Calculated properties

ZrAl<sub>2</sub>PbO<sub>6</sub>(10-10) surface (space group P-3m1), 6.0 Å slab / PBEsol / VBM depth below vacuum 5.2 eV
CdSr<sub>2</sub>TeO<sub>6</sub>(0 1 0) surface (space group C2/m), 5.7 Å slab / PBEsol / VBM depth below vacuum 5.9 eV
BaLi<sub>2</sub>SiTe<sub>4</sub>(1 0 0) surface (space group I-42m), 7.5 Å slab / LDA / VBM depth below vacuum 5.8 eV
Ga<sub>2</sub>InScN<sub>4</sub>(0 1 0) surface (space group C2/m), 6.3 Å slab / r2SCAN / VBM depth below vacuum 4.5 eV
ZnCd<sub>3</sub>S<sub>4</sub>(11-20) surface (space group R3m), 6.0 Å slab / HSE06 / VBM depth below vacuum 6.5 eV
HgBeS<sub>2</sub>(1 0 0) surface (space group Pna2<sub>1</sub>), 9.6 Å slab / HSE06 / VBM depth below vacuum 6.6 eV
CaMg5Se6 (space group C2/m), (010) surface, 11.7 Å film / r2SCAN / VBM depth below vacuum 5.3 eV
NaReO4 (space group I41/a), (001) surface, 8.7 Å film / PBEsol / VBM depth below vacuum 8.0 eV
AlB3As4 (space group R3m), (11-20) surface, 3.5 Å film / r²SCAN+SOC / VBM depth below vacuum 5.7 eV
SbSe2 (space group C2/m), sheet, 1 layer / LDA / VBM depth below vacuum 5.1 eV
IrBaP(0 0 1) surface (space group Cmce), 7.7 Å slab / HSE06 / VBM depth below vacuum 4.0 eV
TiHf<sub>3</sub>S<sub>4</sub>Se<sub>4</sub> (space group Pm), free-standing 2D crystal, 1L / r²SCAN+D3(BJ) / VBM depth below vacuum 6.0 eV
SnCsFBr<sub>2</sub>(0 1 0) surface (space group P2<sub>1</sub>/m), 10.9 Å slab / optB88-vdW / VBM depth below vacuum 4.9 eV
AuScCaTe<sub>3</sub>(1 1 0) surface (space group P2<sub>1</sub>/m), 10.9 Å slab / r2SCAN / VBM depth below vacuum 4.6 eV
AlGa<sub>5</sub>P<sub>4</sub>As<sub>2</sub>(0 1 0) surface (space group Cm), 5.8 Å slab / optB88-vdW / VBM depth below vacuum 5.5 eV
BaMgSi (space group Pnma), (010) surface, 11.9 Å film / rMS-RPBEl / VBM depth below vacuum 2.8 eV